First-principles data

| Compound | Space group | System | Theory | Result |
|---|---|---|---|---|
| wurtzite CdTe | P63mc | at 4 GPa | GGA-PBEsol | frequency of the lowest Γ-point optical mode (negative values denote imaginary frequencies) 17.52 cm⁻¹ |
| AgAlSe2 | P3m1, no. 156 | ε_[1-100] = -0.75%, uniaxial | HSE | frequency of the lowest Γ-point optical mode (negative values denote imaginary frequencies) 38.03 cm⁻¹ |
| Na2TlPO4 | I-42m, no. 121 | - | SevenNet-l3i5+D3(BJ) (machine-learned potential) | frequency of the lowest Γ-point optical mode (negative values denote imaginary frequencies) 56.07 cm⁻¹ |
| Al2Te5 | Cmc2_1, no. 36 | +1% equibiaxial strain in (001) | PET-OMAD-S+D3(BJ) (machine-learned potential) | frequency of the lowest Γ-point optical mode (negative values denote imaginary frequencies) 26.36 cm⁻¹ |
| Sc2MgO4 | R3m, no. 160 | - | rigid-ion Morse (force field) | frequency of the lowest Γ-point optical mode (negative values denote imaginary frequencies) 125.3 cm⁻¹ |
| wurtzite InP | - | ε_[11-20] = -0.8%, uniaxial | Vashishta (force field) | frequency of the lowest Γ-point optical mode (negative values denote imaginary frequencies) 75.84 cm⁻¹ |
| orthorhombic BeSiN2 | - | - | r²SCAN | frequency of the lowest Γ-point optical mode (negative values denote imaginary frequencies) 303.9 cm⁻¹; mean clamped-ion dielectric constant 4.271; polarization-averaged long-wavelength refractive index 2.067 |
| NO2 | P-1, no. 2 | - | optPBE-vdW | frequency of the lowest Γ-point optical mode (negative values denote imaginary frequencies) 67.02 cm⁻¹ |
| CdZnSc4O8 | F-43m, no. 216 | - | PET-OMAD-S (machine-learned potential) | frequency of the lowest Γ-point optical mode (negative values denote imaginary frequencies) 114.4 cm⁻¹; mean phonon thermal conductivity κ_ph at a temperature of 300 K 8.535 W/mK; lattice thermal conductivity (κ_xx + κ_yy + κ_zz)/3 at 300 K with one isotope per element 8.618 W/mK |
| NbPt2 | Immm, no. 71 | -0.8% equibiaxial strain in (001) | SOGGA11 | frequency of the lowest Γ-point optical mode (negative values denote imaginary frequencies) 105.7 cm⁻¹ |
| Ba4Cd4SiGe3 | I4mm, no. 107 | - | r²SCAN | frequency of the lowest Γ-point optical mode (negative values denote imaginary frequencies) 58.22 cm⁻¹ |
| Ba4N2HI | R-3m, no. 166 | ε_[0001] = +1.5%, uniaxial | GGA-PBEsol | frequency of the lowest Γ-point optical mode (negative values denote imaginary frequencies) 20.53 cm⁻¹ |
| Ba2SrSO6 | Fm-3m | - | GGA-PBEsol | frequency of the lowest Γ-point optical mode (negative values denote imaginary frequencies) 113.2 cm⁻¹; mean clamped-ion dielectric constant 4.197; polarization-averaged long-wavelength refractive index 2.049; optical anisotropy Δn (n_e − n_o) 0.000 |
| NbTiC | P4/nmm | - | PET-MAD-S 1.6 (machine-learned potential) | frequency of the lowest Γ-point optical mode (negative values denote imaginary frequencies) 146.9 cm⁻¹ |
| Na3In2GaO6 | P-31m, no. 162 | ε_[0001] = +2%, uniaxial | r²SCAN | frequency of the lowest Γ-point optical mode (negative values denote imaginary frequencies) 78.83 cm⁻¹; mean clamped-ion dielectric constant 3.475; polarization-averaged long-wavelength refractive index 1.864; optical anisotropy Δn (n_e − n_o) -0.190 |
| CdZn3SeTe3 | Amm2 | -0.5% biaxial strain in the (010) plane | GGA-PBEsol | frequency of the lowest Γ-point optical mode (negative values denote imaginary frequencies) 37.39 cm⁻¹ |